Computed values

According to r²SCAN, a sheet of Pt2SeSTe2 (remark: doubtful) has an average electron effective mass of 1.51 m_e.
At the PBEsol+D3 level, KAgSb2S4 in C2 shows an average electron effective mass of 0.31 m_e.
At the optB88-vdW level, BaSO3 in Pnma shows an average electron effective mass of 1.03 m_e.
At the GGA-PBE level, Al₆Ga₂P₇N in Cm shows an average electron effective mass of 0.19 m_e.
According to LDA, ScTaO₄ (scandium orthotantalate) in Pc has an average electron effective mass of 1.22 m_e.
According to GGA-PBE, Sc2InAlGaN5 in C2/m (remark: doubtful) has an average electron effective mass of 0.41 m_e.
According to GLLB-SC, ZrSSe in C2/m has an average electron effective mass of 0.68 m_e.
At the GGA-PBE level, Mg₄SnSi₃N₈ in R3m shows an average electron effective mass of 0.22 m_e.
At the AM05 level, Cd₈SSeTe₆ in Pmm2 shows an average electron effective mass of 0.06 m_e.
At the vdW-DF level, Li4Sc2BiSbS8 in P-1 (remark: doubtful) shows an average electron effective mass of 1.21 m_e.
At the GGA-PBE level, BaTeO4 in I41/a shows an average electron effective mass of 0.51 m_e.
At the GGA-PBEsol level, an atomically thin sheet of InGaS₂ shows an average electron effective mass of 0.21 m_e.
According to r²SCAN, SnGe2S4O2 in P1 has an average electron effective mass of 0.42 m_e.
According to r²SCAN, La₄ZrSi₂O₁₂ in R3̄ (remark: doubtful) has an average electron effective mass of 2.65 m_e.
At the LAK level, TaNbV2O10 in Pm (remark: doubtful) shows an average electron effective mass of 1.57 m_e.
According to LDA, Zn4TeS2Se in Pm has an average electron effective mass of 0.13 m_e.